{"compound": "amorphous InGaZnO4 (cooled at 270 K/ps)", "system": "O atom (bonded to 2 Ga; 2.50 Å from the defect) at interstitial H (charge -1; as H on metal; nearest metals In at 1.8 Å, In at 2.8 Å, Zn at 3.1 Å, Ga at 3.1 Å and Zn at 3.3 Å)", "method": "LAK on r2SCAN geometries", "remark": "such values missed their lab check; a learned potential made the glass; usually not the lowest form at this charge; the sign means little, as η is near 1", "nuclear quadrupole coupling constant C_Q of ¹⁷O [MHz]": -4.85}
{"compound": "wurtzite GaN", "space_group": "P63mc", "system": "As on N's site next to a vacancy of Ga, net spin 1 μB at charge -2 and 0 μB at charge -3", "method": "HSE", "remark": "such values missed their lab check", "PL band width W(0 K) for hole capture by the -3 state [eV]": 0.36}
{"compound": "reaction 2 CoCp2(g) + 5 Al(CH3)3(g) + 35/2 H2(g) → Co2Al5(s) + 10 C2H4(g) + 15 CH4(g)", "method": "r2SCAN+rVV10//rev-vdW-DF2", "remark": "this method missed its lab check, putting depositions too far uphill", "electronic reaction energy ΔEr [eV]": -15.24, "Gibbs free energy of reaction at 200 °C and 1 bar partial pressure of each gas [eV]": -12.63, "Gibbs free energy of reaction at 300 °C and 1 bar partial pressure of each gas [eV]": -12.65, "Gibbs free energy of reaction at 400 °C and 1 bar partial pressure of each gas [eV]": -12.58}
{"compound": "BH2Cl(a) → BHCl(a) + H(a) on the Mo(110) facet", "method": "rev-vdW-DF2", "remark": "this method missed its lab check", "activation barrier relative to the adsorbed reactant [eV]": 0.51, "apparent activation energy relative to the gas-phase reactant [eV]": -2.22}
{"compound": "gas-phase reaction [GaCl2(OH)]2 → 2 GaCl2(OH)", "method": "ωB97M-V//PBE0-D3(BJ)", "remark": "not checked against measurements", "dissociation enthalpy (T = 298 K) [kJ/mol]": 199.9, "ΔGr at 298 K and 1 bar [kJ/mol]": 139, "ΔGr at 500 K and 1 bar [kJ/mol]": 96, "ΔGr at 700 K and 1 bar [kJ/mol]": 53}
{"compound": "H/4H-SiC(0001) (1 ML, Si on-top sites)", "system": "band of the symmetric Si-C stretch of CH3 bonded to Si (one mode per cell) at the reacting site after the step Si-H* + SiMe3(NMe2) → Si-SiMe3* + HNMe2, slab model with a cell area of 1.0 nm²", "method": "rev-vdW-DF2", "remark": "the product may have lower forms", "ω_harm [1/cm]": 621}
{"compound": "bare TiN(100) versus amorphous SiO2 with 4.1 OH per nm²", "system": "initial uptake of bis(ethylbenzene)molybdenum after the inhibitor bis(dimethylamino)dimethylsilane (100 Pa; a full layer wherever it stays), p_precursor = 10 Pa", "method": "transition-state theory on rev-vdW-DF2//r2SCAN+rVV10 (no better than guessing on published processes)", "remark": "this method missed its lab check on sticking probabilities; first steps on ideal surfaces, not a film's selectivity; one patch of a glass that a learned potential made; the slab has a lower form; this approach missed its lab check on selectivity; uptake on SiO2 is rough; uptake on TiN(100) is rough", "log10 of the uptake rate on TiN(100) over that on SiO2 at 150 °C": 17.6, "log10 of the uptake rate on TiN(100) over that on SiO2 at 250 °C": 13.8}
{"compound": "gas-phase dissociative electron attachment e⁻ + SiF3(OPh) → SiF2(OPh) + F⁻", "method": "PBE0-D3(BJ)//ωB97X-D3(BJ)", "remark": "not checked against measurements", "thermodynamic energy threshold E_thr at 0 K [eV]": 3.52}
{"compound": "β-Si3N4", "space_group": "P63/m, hexagonal", "system": "P_Si-H_i pair, net spin moment: 0 μB for charge +2, 1 μB for charge +1, metastable defect configuration for charge +1", "method": "DD-r2SCAN", "remark": "one charge is never the lowest (negative U); the pair isn't bound at some charges; such barriers missed their lab check, and real ones can be far lower", "electron capture barrier from Marcus theory (initial charge state +2) [eV]": 0.06, "classical barrier to hole trapping by the defect in charge state +1, from configuration-coordinate curves [eV]": 1.11, "nonradiative hole capture barrier in the Marcus approximation, charge state +1 before capture [eV]": 1.52}
{"compound": "RhSi", "space_group": "P213", "system": "free-standing 1.15 nm diameter [100] nanowire, 38 atoms per repeat, as Rh19Si19, 300 K, current along the wire", "method": "RPBE on rescaled r2SCAN geometries", "remark": "not checked against measurements", "G_ball [G₀]": 3.90, "G_ballistic/A [×10¹⁵ S/m²]": 0.283, "Sharvin conductance per unit area relative to the bulk value": 2.77, "conductivity normalised by its bulk value at the same constant τ": 1.82}
{"compound": "amorphous In-Ga-Zn oxide (In:Ga:Zn = 5:1:3)", "system": "O atom (bonded to 2 In, 1 Ga and 1 Zn; to 1 In and 2 Ga without the defect; 3.83 Å from the defect) at interstitial H (charge -1; as a hydroxyl; nearest metals Ga at 2.4 Å, In at 2.4 Å, In at 2.7 Å, Ga at 2.9 Å and In at 2.9 Å)", "method": "r²SCAN", "remark": "not checked against measurements; a learned potential made the glass; the structure isn't a minimum in HSE06; metals trap two of the electrons, and in HSE06 such forms are almost never as stable as charge +1; includes a lasting rearrangement of the glass; without the cell's charged background, about 0.2 eV higher per unit of positive charge; with the core hole its sign may differ", "O 1s binding energy shift in the initial-state approximation, relative to the O mean in the pristine film [eV]": -0.14, "defect-induced initial-state shift in the O 1s binding energy of the same atom [eV]": -0.51}
{"compound": "Se-doped puckered SnSe monolayer, Se on the Sn sublattice, free-standing", "method": "dielectric-dependent range-separated hybrid r2SCAN", "remark": "the same atoms are lower as another defect; one charge is never the lowest in HSE06 (negative U); such values missed their lab check", "transition level ε(+/0) measured from the VBM [eV]": 0.16, "transition level ε(+/0) measured down from the CBM [eV]": 2.03, "vacuum-referenced (+1/0) charge transition level [eV]": -4.92}